With r2SCAN+rVV10 with HSE06 band edges, we obtain for YAg(100) deposited on tetragonal BaTiO3(100) (remark: this method failed a lab check: a barrier's change between two metals on one substrate) an Ec − EF at the interface of 0.06 eV and an EF − Ev at the interface of 3.23 eV.